Simulation summary

When Ba6Sr5Ca in Immm is calculated with r2SCAN (remark: metallic, and in good metals electrons carry most of the heat), the bulk over shear modulus is 1.53, the longitudinal sound speed is 2.56 km/s, the transverse sound speed is 1.51 km/s, the mean sound speed is 1.68 km/s, the Debye temperature is 127 K and the minimum lattice thermal conductivity is 0.20 W/(m K).
We ran r2SCAN on La$_{2}$Mg$_{2}$In$_{3}$ in Cmcm, No. 63 (remark: metallic, and in good metals electrons carry most of the heat) and found that its bulk over shear modulus is 1.37, its longitudinal sound speed is 4.25 km/s, its transverse sound speed is 2.59 km/s, its mean sound speed is 2.86 km/s, its Debye temperature is 280 K and its minimum lattice thermal conductivity is 0.57 W/(m K).
When Mn$_{2}$Pd$_{6}$Ag in C2/m, No. 12 is calculated with r2SCAN (remark: metallic, and in good metals electrons carry most of the heat), the bulk over shear modulus is 2.87, the longitudinal sound speed is 4.64 km/s, the transverse sound speed is 2.26 km/s, the mean sound speed is 2.54 km/s, the Debye temperature is 306 K and the minimum lattice thermal conductivity is 0.83 W/(m K).
When C$_{8}$H$_{14}$O$_{4}$ in P1, No. 1 is calculated with r2SCAN+rVV10, the bulk over shear modulus is 2.95, the longitudinal sound speed is 3.90 km/s, the transverse sound speed is 1.88 km/s, the mean sound speed is 2.12 km/s, the Debye temperature is 316 K and the minimum lattice thermal conductivity is 1.1 W/(m K).
We ran r2SCAN on CaBePF in P4/nmm, No. 129 and found that its bulk over shear modulus is 1.61, its longitudinal sound speed is 7.21 km/s, its transverse sound speed is 4.20 km/s, its mean sound speed is 4.66 km/s, its Debye temperature is 569 K and its minimum lattice thermal conductivity is 1.5 W/(m K).
We ran r2SCAN on MnPd$_{6}$In in I4mm, No. 107 (remark: metallic, and in good metals electrons carry most of the heat) and found that its bulk over shear modulus is 3.37, its longitudinal sound speed is 4.55 km/s, its transverse sound speed is 2.10 km/s, its mean sound speed is 2.36 km/s, its Debye temperature is 282 K and its minimum lattice thermal conductivity is 0.78 W/(m K).
We ran r2SCAN on Bi$_{7}$Ta$_{3}$O$_{18}$ in P1, No. 1 and found that its bulk over shear modulus is 1.71, its longitudinal sound speed is 3.99 km/s, its transverse sound speed is 2.29 km/s, its mean sound speed is 2.54 km/s, its Debye temperature is 309 K and its minimum lattice thermal conductivity is 0.79 W/(m K).
We ran r2SCAN on YIr$_{2}$In$_{7}$ in I4/mmm, No. 139 (remark: metallic, and in good metals electrons carry most of the heat) and found that its bulk over shear modulus is 2.26, its longitudinal sound speed is 3.86 km/s, its transverse sound speed is 2.04 km/s, its mean sound speed is 2.28 km/s, its Debye temperature is 240 K and its minimum lattice thermal conductivity is 0.55 W/(m K).